compound  symmetry  theory  enthalpy of formation [eV/atom]
tetragonal SnCs2Cl5I  I4mm  DFT-r2SCAN  -1.69
VCu  Pmma  MACE-MPA-0 (machine-learned potential)  0.12
tetragonal Ga2AsBi  I-42d  SOGGA  -0.07
monoclinic Pt3CaSr2Si6  C2/m  TM  -0.74